Computed values

Crystal & Symmetry & System & Theory & Result \\
\hline
BaWS$_4$ & I-4, tetragonal & - & r2SCAN+rVV10 & net moment 0.00 μB/atom \\
NpAu2In & Fm-3m & - & DFT (r2SCAN) & energy of formation -0.60 eV/atom \\
RbLaS2 & R-3m & - & r2SCAN+rVV10 & energy of formation -2.19 eV/atom \\
TiNb$_4$Si$_3$ & I4/mcm, tetragonal & He in an interstitial position & DFT (r2SCAN) & binding energy of one added He atom -3.30 eV; volume that one added He atom takes up 3.8 Å³; change of the cell's net moment with one He atom added 0.00 μB \\